Calculations on Bi2 Ca1 Zr1 (space group R-3m, #166) (+2.4% uniaxial strain parallel to [1-100]) with HSE06 yield a calculated bandgap energy of 0.00 eV.
Calculations on Hf1 N3 Nb1 Zr1 (space group P6_3mc, #186) with optB88-vdW yield a calculated bandgap energy of 0.00 eV.